[PBEsol+D3] MgZnO2 in R-3m, +1.5% uniaxial strain along [11-20]: energy relative to the unstrained cell = 1.641 meV/atom, uniaxial stress, positive in tension = 3.740 GPa
[LDA] Ni3Nb in Pm-3m, no. 221, pressure: 7.5 GPa: net moment = 0.00 μB per atom